With a mean-field microkinetic model on optB88-vdW//rev-vdW-DF2 (worse than guessing on published processes), we obtain for thermal ALD of Ru on Ru(10-15) from RuCp2, then O3, then H2 (doses: 10 Pa for 2 s then 100 Pa for 10 s then 100 Pa for 10 s, with 5 s purges) (remark: this model missed its lab check; every site acts as a step edge in the model; the precursor already loosens a ligand as it lands; the model has no sink for the precursor's carbon, so any that stays limits growth; self-limited growth) a net Ru growth per cycle at 200 °C of 1.7 atoms/nm², a net Ru growth per cycle at 300 °C of 1.7 atoms/nm² and a net Ru growth per cycle at 400 °C of 1.6 atoms/nm². With a mean-field microkinetic model on optB88-vdW//rev-vdW-DF2 (worse than guessing on published processes), we obtain for thermal ALD of RuSi on Ru/Si-terminated CsCl-type RuSi(110) from Ru(Me-amd)2(CO)2, then SiH2Cl2 (doses: 10 Pa for 2 s then 100 Pa for 10 s, with 5 s purges, Me-amd: N,N'-dimethylacetamidinate) (remark: this model missed its lab check; growth from the precursor alone may be false; the model has no sink for the precursor's carbon, so any that stays limits growth; some by-products' volatility is assumed; saturation is unsure, as dense layers rebuild the surface; no growth of RuSi, with solid Si3N4 favoured; that may be false, as this functional puts deposition too far uphill) a net Ru growth per cycle at 300 °C of 0.00 atoms/nm², a net Si growth per cycle at 300 °C of 0.0064 atoms/nm², a net Ru growth per cycle at 400 °C of 0.11 atoms/nm² and a net Si growth per cycle at 400 °C of 0.16 atoms/nm².